Calculated properties

r2SCAN meta-GGA gives Ge (Fd-3m) with P on 1.56% of the Ge sites (6.8×10²⁰ cm⁻³) (periodic array of neutral dopants, at the undoped r2SCAN lattice, site symmetry -43m) (remark: not checked against measurements) a mean nearest-neighbor distance of P of 2.431 Å, a displacement of P from the lattice site of 0.00 Å and a mean nearest-neighbor distance of the replaced atom in the undoped host of 2.458 Å.